Calculated properties

Task: estimate the harmonic transition-state theory on optB88-vdW//rev-vdW-DF2 result for splitting of Ru(CO)$_{5}$* into Ru(CO)$_{4}$* and CO* on the (0001) face of ruthenium with preadsorbed oxygen at 10.1 × 10¹⁴ cm⁻² (slab cell with a surface area of 1.59 nm²) (remark: the same calculation in rev-vdW-DF2 missed its lab check on clean surfaces' barriers; an adsorbed state may be short-lived; may be too fast, as any rise to the separated fragments isn't counted).
Answer: log10 k$_{fwd}$ (s⁻¹) at 200 °C 12.6, log10 k$_{fwd}$ (s⁻¹) at 300 °C 12.6 and log10 k$_{fwd}$ (s⁻¹) at 400 °C 12.6

Q: What does harmonic transition-state theory on rev-vdW-DF2 give for the reaction Al(CH$_{3}$)$_{2}$* + NiCl$_{2}$* → Al(CH$_{3}$)$_{2}$Cl* + NiCl* on the Al-terminated NiAl(100) surface (remark: this method missed its lab check on barriers; close to its periodic image, so may depend on the cell's size; further bonds break past the saddle)?
A: The 200 °C forward rate constant per site at unit coverages, log10(k/s⁻¹) is 7.9, the 300 °C forward rate constant per site at unit coverages, log10(k/s⁻¹) is 8.7, the 400 °C forward rate constant per site at unit coverages, log10(k/s⁻¹) is 9.3 and the 300 °C reverse rate constant per site at unit coverages, log10(k/s⁻¹) is 9.1.

Q: What does harmonic transition-state theory on rev-vdW-DF2 give for the reaction Ru(CO)5* → Ru(CO)4* + CO* on Al-terminated RuAl(100) precovered with 6.2 CH3 per nm² (1.61 nm² cell) (remark: this method missed its lab check on clean surfaces' barriers; may be too fast, as any rise to the separated fragments isn't counted)?
A: The log10 k$_{fwd}$ (s⁻¹) at 200 °C is 1.9, the log10 k$_{fwd}$ (s⁻¹) at 300 °C is 3.8, the log10 k$_{fwd}$ (s⁻¹) at 400 °C is 5.1 and the decadic logarithm of the reactive sticking coefficient at 300 °C in the absence of blocking by the layer is -10.1.

Q: What does harmonic transition-state theory on RPBE//rev-vdW-DF2 give for the reaction SiH2Cl2* → SiHCl2* + H* on Si-terminated IrSi(011) (axes b < a < c) precovered with 2.5 CH2CHCH2 per nm² (slab cell with a surface area of 1.57 nm²) (remark: the reactant is unbound in this method, so this means little)?
A: The log10 k$_{fwd}$ (s⁻¹) at 200 °C is -2.3, the log10 k$_{fwd}$ (s⁻¹) at 300 °C is 0.2 and the log10 k$_{fwd}$ (s⁻¹) at 400 °C is 1.9.

Q: What does harmonic transition-state theory on rev-vdW-DF2 give for N$_{2}$* dissociation to 2 N* on NH/Ir(211) at a coverage of 9.1 NH/nm² (slab cell with a surface area of 1.09 nm²) (remark: this method missed its lab check on clean surfaces' barriers; the layer rearranges into a higher form than its reference, and a lower one may exist; the barrier may be too high, as the path starts above the reactants' lowest state)?
A: The log10 k$_{fwd}$ (s⁻¹) at 200 °C is -14.0, the log10 k$_{fwd}$ (s⁻¹) at 300 °C is -9.5 and the log10 k$_{fwd}$ (s⁻¹) at 400 °C is -6.4.

Task: estimate the harmonic transition-state theory on r2SCAN+rVV10//rev-vdW-DF2 result for the reaction MoH2Cp2* → MoH2(cyclo[CCHCHCHCH])(Cp)* + H* on Mo(110) precovered with 4.6 H per nm² (slab cell with a surface area of 1.75 nm²) (remark: the same calculation in rev-vdW-DF2 missed its lab check on clean surfaces' barriers; an adsorbate's ring lies on the surface, and has nearly left its metal; may be too fast, as any rise to the separated fragments isn't counted).
Answer: log10 k$_{fwd}$ (s⁻¹) at 200 °C 4.6, log10 k$_{fwd}$ (s⁻¹) at 300 °C 6.1 and log10 k$_{fwd}$ (s⁻¹) at 400 °C 7.2

Task: estimate the harmonic transition-state theory on optB88-vdW//rev-vdW-DF2 result for the reaction Cu(iPr-amd)* → Cu(CH3CH(CH2)NC(CH3)NCH(CH3)CH3)* + H* on Al-terminated θ-CuAl2(001) precovered with 1.1 iPr-amd per nm² (1.83 nm² cell, iPr-amd: N,N'-diisopropylacetamidinate) (remark: the same calculation in rev-vdW-DF2 missed its lab check on clean surfaces' barriers; may be too fast, as any rise to the separated fragments isn't counted).
Answer: log10 k$_{fwd}$ (s⁻¹) at 200 °C -3.7, log10 k$_{fwd}$ (s⁻¹) at 300 °C -1.0, log10 k$_{fwd}$ (s⁻¹) at 400 °C 1.0 and decadic logarithm of the reactive sticking coefficient at 300 °C in the absence of blocking by the layer 0.0

Q: What does harmonic transition-state theory on RPBE//rev-vdW-DF2 give for the loss of one Cl atom from adsorbed SiCl$_{2}$ to the Rh(100) surface, leaving SiCl* and Cl* (remark: the saddle is mainly another motion than the bond's breaking)?
A: The log10 k$_{fwd}$ (s⁻¹) at 200 °C is 9.9, the log10 k$_{fwd}$ (s⁻¹) at 300 °C is 10.3, the log10 k$_{fwd}$ (s⁻¹) at 400 °C is 10.6, the 300 °C reverse rate constant per site at unit coverages, log10(k/s⁻¹) is -0.3 and the reactive sticking coefficient at 300 °C (log10) is 0.0.

Task: estimate the harmonic transition-state theory on r2SCAN+rVV10//rev-vdW-DF2 result for the reaction Ti(N(CH3)2)2Cl2* + Si* → Ti(N(CH3)2)2Cl* + SiCl* on Si-terminated C54-TiSi2(111) precovered with 8.8 Si per nm² (slab cell with a surface area of 1.82 nm²) (remark: the same calculation in rev-vdW-DF2 missed its lab check on clean surfaces' barriers; the search may have missed a lower arrangement of the layer; the barrier may be too low, as DFT didn't follow the whole path; may be too fast, as any rise to the separated fragments isn't counted).
Answer: 200 °C forward rate constant per site at unit coverages, log10(k/s⁻¹) 9.0, 300 °C forward rate constant per site at unit coverages, log10(k/s⁻¹) 9.3 and 400 °C forward rate constant per site at unit coverages, log10(k/s⁻¹) 9.5

Q: What does harmonic transition-state theory on optB88-vdW//rev-vdW-DF2 give for the splitting of surface-bound AlI$_{3}$ into surface-bound AlI$_{2}$ and I on the Al/Ir-terminated (110) face of IrAl already carrying 9.8 adsorbed fluorine atoms per square nanometer (slab cell with a surface area of 1.02 nm²) (remark: the same calculation in rev-vdW-DF2 missed its lab check on clean surfaces' barriers; the surface itself rearranges; the layer rearranges into a higher form than its reference, and a lower one may exist; an adsorbate has partly split; it may split as it lands; a ligand has nearly left the adsorbed molecule; the layer has a lower arrangement that the search missed; the barrier may be too high, as the path starts above the reactants' lowest state; the saddle has no imaginary mode on a rigid slab; the search may have missed a lower arrangement of the layer; may include a further rebuilding of the surface; may be too fast, as any rise to the separated fragments isn't counted)?
A: The log10 k$_{fwd}$ (s⁻¹) at 200 °C is 7.9, the log10 k$_{fwd}$ (s⁻¹) at 300 °C is 8.6 and the log10 k$_{fwd}$ (s⁻¹) at 400 °C is 9.1.

Q: What does harmonic transition-state theory on optB88-vdW//rev-vdW-DF2 give for the reaction CHCHCHC* + O* → CCHCHC* + OH* on Pt(111) (remark: the same calculation in rev-vdW-DF2 missed its lab check on barriers)?
A: The 200 °C forward rate constant per site at unit coverages, log10(k/s⁻¹) is -1.9, the 300 °C forward rate constant per site at unit coverages, log10(k/s⁻¹) is 0.7, the 400 °C forward rate constant per site at unit coverages, log10(k/s⁻¹) is 2.5 and the 300 °C reverse rate constant per site at unit coverages, log10(k/s⁻¹) is 0.9.

Task: estimate the harmonic transition-state theory on optB88-vdW//rev-vdW-DF2 result for the reaction SiH3N(CH3)2* → N(CH3)2* + SiH3* on Si-terminated tetragonal MoSi2(112) precovered with 5.6 I per nm² (1.24 nm² cell) (remark: the same calculation in rev-vdW-DF2 missed its lab check on clean surfaces' barriers; the surface itself rearranges; the layer rearranges into a higher form than its reference, and a lower one may exist; the search may have missed a lower arrangement of the layer; may be too fast, as any rise to the separated fragments isn't counted).
Answer: log10 k$_{fwd}$ (s⁻¹) at 200 °C -1.4, log10 k$_{fwd}$ (s⁻¹) at 300 °C 1.1, log10 k$_{fwd}$ (s⁻¹) at 400 °C 2.8 and decadic logarithm of the reactive sticking coefficient at 300 °C in the absence of blocking by the layer -15.0

Task: estimate the harmonic transition-state theory on r2SCAN+rVV10//rev-vdW-DF2 result for Si$_{3}$H$_{8}$* + Br* → SiH$_{3}$SiH$_{2}$SiH$_{2}$* + HBr* on Mo$_{3}$Si(110) (Si termination, precovered with 7.4 Br per nm²) (slab cell with a surface area of 1.35 nm²) (remark: the same calculation in rev-vdW-DF2 missed its lab check on clean surfaces' barriers; it may split as it lands; the barrier may be too high, as the path starts above the reactants' lowest state; the layer rearranges into a higher form than its reference, and a lower one may exist).
Answer: 200 °C forward rate constant per site at unit coverages, log10(k/s⁻¹) -13.6, 300 °C forward rate constant per site at unit coverages, log10(k/s⁻¹) -9.4 and 400 °C forward rate constant per site at unit coverages, log10(k/s⁻¹) -6.4

Q: What does harmonic transition-state theory on rev-vdW-DF2 give for WO$_{2}$Cl$_{2}$* + Si* → WO$_{2}$Cl* + SiCl* on tetragonal WSi$_{2}$(112) (Si termination, precovered with 14.5 Si per nm²) (slab cell with a surface area of 1.24 nm²) (remark: this method missed its lab check on clean surfaces' barriers; the surface itself rearranges; the search may have missed a lower arrangement of the layer; only an estimate, as no saddle converged; may be too fast, as any rise to the separated fragments isn't counted)?
A: The 200 °C forward rate constant per site at unit coverages, log10(k/s⁻¹) is 3.9, the 300 °C forward rate constant per site at unit coverages, log10(k/s⁻¹) is 5.3 and the 400 °C forward rate constant per site at unit coverages, log10(k/s⁻¹) is 6.3.

Q: What does harmonic transition-state theory on RPBE//rev-vdW-DF2 give for the reaction SiHF3* → SiHF2* + F* on Si-terminated Mo5Si3(110) (remark: the reactant is unbound in this method, so this means little)?
A: The log10 k$_{fwd}$ (s⁻¹) at 200 °C is -0.4, the log10 k$_{fwd}$ (s⁻¹) at 300 °C is 1.6 and the log10 k$_{fwd}$ (s⁻¹) at 400 °C is 3.1.

Q: What does harmonic transition-state theory on r2SCAN+rVV10//rev-vdW-DF2 give for the reaction Ta(NH2)I5* → Ta(NH2)I4* + I* on N-terminated ε-TaN(10-11) (remark: the same calculation in rev-vdW-DF2 missed its lab check on barriers; no saddle, as the path falls straight to the products)?
A: The log10 k$_{fwd}$ (s⁻¹) at 200 °C is 12.0, the log10 k$_{fwd}$ (s⁻¹) at 300 °C is 12.0, the log10 k$_{fwd}$ (s⁻¹) at 400 °C is 12.1 and the 300 °C reverse rate constant per site at unit coverages, log10(k/s⁻¹) is -19.5.

Q: What does harmonic transition-state theory on optB88-vdW//rev-vdW-DF2 give for the reaction Ni(iPr-amd)2* → Ni(iPr-amd)* + iPr-amd* on Ni/Si-terminated NiSi(111) precovered with 3.9 Cl per nm² (1.54 nm² cell, iPr-amd: N,N'-diisopropylacetamidinate) (remark: the same calculation in rev-vdW-DF2 missed its lab check on clean surfaces' barriers; the surface itself rearranges; the layer rearranges into a higher form than its reference, and a lower one may exist; an adsorbed state may be short-lived; the saddle has no imaginary mode on a rigid slab; the search may have missed a lower arrangement of the layer; may be too fast, as any rise to the separated fragments isn't counted)?
A: The log10 k$_{fwd}$ (s⁻¹) at 200 °C is 6.1, the log10 k$_{fwd}$ (s⁻¹) at 300 °C is 6.9 and the log10 k$_{fwd}$ (s⁻¹) at 400 °C is 7.5.

Q: What does harmonic transition-state theory on rev-vdW-DF2 give for the reaction O2* → 2 O* on Si-terminated ZrSi2(021) (axes c < a < b) (remark: this method missed its lab check on barriers; it probably has a faster way to split; the saddle is mainly another motion than the bond's breaking)?
A: The log10 k$_{fwd}$ (s⁻¹) at 200 °C is 11.9, the log10 k$_{fwd}$ (s⁻¹) at 300 °C is 12.0, the log10 k$_{fwd}$ (s⁻¹) at 400 °C is 12.1, the 300 °C reverse rate constant per site at unit coverages, log10(k/s⁻¹) is -30.9 and the reactive sticking coefficient at 300 °C (log10) is 0.0.

Q: What does harmonic transition-state theory on r2SCAN+rVV10//rev-vdW-DF2 give for the elementary step Al(CH$_{3}$)$_{2}$Cl* → Al(CH$_{3}$)Cl* + CH$_{3}$* over the Al termination of Al$_{3}$Ta(110) in the presence of preadsorbed chlorine (8.6 atoms/nm²) (slab cell with a surface area of 1.4 nm²) (remark: the same calculation in rev-vdW-DF2 missed its lab check on clean surfaces' barriers; the surface itself rearranges; an adsorbed state may be short-lived; the layer has a lower arrangement that the search missed; may include a further rebuilding of the surface; no saddle, and the path may rise further; may be too fast, as any rise to the separated fragments isn't counted; the reactant is unbound in this method, so this means little)?
A: The log10 k$_{fwd}$ (s⁻¹) at 200 °C is 11.7, the log10 k$_{fwd}$ (s⁻¹) at 300 °C is 11.8 and the log10 k$_{fwd}$ (s⁻¹) at 400 °C is 11.9.

Task: estimate the harmonic transition-state theory on rev-vdW-DF2 result for the reaction MeCpH* → (MeCp)* + H* on Hf/N-terminated HfN(100) (MeCpH: 1-methylcyclopentadiene) (remark: this method missed its lab check on barriers).
Answer: log10 k$_{fwd}$ (s⁻¹) at 200 °C 7.8, log10 k$_{fwd}$ (s⁻¹) at 300 °C 8.9, log10 k$_{fwd}$ (s⁻¹) at 400 °C 9.6, 300 °C reverse rate constant per site at unit coverages, log10(k/s⁻¹) 1.2 and reactive sticking coefficient at 300 °C (log10) 0.0

Q: What does harmonic transition-state theory on RPBE//rev-vdW-DF2 give for the reaction Al(C2H5)(hfac)* → Al(C2H5)* + hfac* on Al/Cu-terminated η2-CuAl(001) (axes b < c < a) (hfac: hexafluoroacetylacetonate) (remark: only an estimate, as no saddle converged; further bonds break past the saddle)?
A: The log10 k$_{fwd}$ (s⁻¹) at 200 °C is -5.0, the log10 k$_{fwd}$ (s⁻¹) at 300 °C is -1.7, the log10 k$_{fwd}$ (s⁻¹) at 400 °C is 0.7 and the 300 °C reverse rate constant per site at unit coverages, log10(k/s⁻¹) is 4.5.

Task: estimate the harmonic transition-state theory on RPBE//rev-vdW-DF2 result for CH$_{2}$NH* → CH$_{2}$* + NH* on Co/Si-terminated CoSi$_{2}$(110).
Answer: log10 k$_{fwd}$ (s⁻¹) at 200 °C 2.2, log10 k$_{fwd}$ (s⁻¹) at 300 °C 4.1, log10 k$_{fwd}$ (s⁻¹) at 400 °C 5.4, 300 °C reverse rate constant per site at unit coverages, log10(k/s⁻¹) -1.8 and reactive sticking coefficient at 300 °C (log10) -2.2

Task: estimate the harmonic transition-state theory on optB88-vdW//rev-vdW-DF2 result for the reaction TiCpCl3* → TiCl3* + (Cp)* on Al-terminated γ-TiAl(110) precovered with 6.6 H per nm² (slab cell with a surface area of 1.37 nm²) (remark: the same calculation in rev-vdW-DF2 missed its lab check on clean surfaces' barriers; the layer rearranges into a lower form than its reference; counts from the reactant's rearranged layer; the top may be too high, as its layer is in a higher form than the reactant's; DFT didn't follow the whole path; may be too fast, as any rise to the separated fragments isn't counted).
Answer: log10 k$_{fwd}$ (s⁻¹) at 200 °C 1.9, log10 k$_{fwd}$ (s⁻¹) at 300 °C 3.8 and log10 k$_{fwd}$ (s⁻¹) at 400 °C 5.1

Q: What does harmonic transition-state theory on optB88-vdW//rev-vdW-DF2 give for the reaction Co(CH2CHCH2)(CO)3* + O* → Co(CH2CHCH)(CO)3* + OH* on Co(0001) (remark: the same calculation in rev-vdW-DF2 missed its lab check on barriers; a ligand is bound by another atom than usual)?
A: The 200 °C forward rate constant per site at unit coverages, log10(k/s⁻¹) is 1.1, the 300 °C forward rate constant per site at unit coverages, log10(k/s⁻¹) is 3.3 and the 400 °C forward rate constant per site at unit coverages, log10(k/s⁻¹) is 4.8.

Task: estimate the harmonic transition-state theory on r2SCAN+rVV10//rev-vdW-DF2 result for dissociation of adsorbed CH$_{3}$CCHC into CH$_{2}$CCHC* and H* on Al-terminated Ni$_{2}$Al$_{3}$(10-11) (remark: the same calculation in rev-vdW-DF2 missed its lab check on barriers).
Answer: log10 k$_{fwd}$ (s⁻¹) at 200 °C 1.7, log10 k$_{fwd}$ (s⁻¹) at 300 °C 3.5, log10 k$_{fwd}$ (s⁻¹) at 400 °C 4.8 and 300 °C reverse rate constant per site at unit coverages, log10(k/s⁻¹) 4.5

Q: What does harmonic transition-state theory on RPBE//rev-vdW-DF2 give for the reaction Al(CH3CH(CH2)CH3)2Cl* → Al(CH3CH(CH2)CH3)Cl* + CH3CH(CH2)CH3* on Al-terminated D023-ZrAl3(110) (remark: no saddle, as the path falls straight to the products)?
A: The log10 k$_{fwd}$ (s⁻¹) at 200 °C is 13.0, the log10 k$_{fwd}$ (s⁻¹) at 300 °C is 13.0, the log10 k$_{fwd}$ (s⁻¹) at 400 °C is 13.0, the 300 °C reverse rate constant per site at unit coverages, log10(k/s⁻¹) is 7.0 and the reactive sticking coefficient at 300 °C (log10) is -5.0.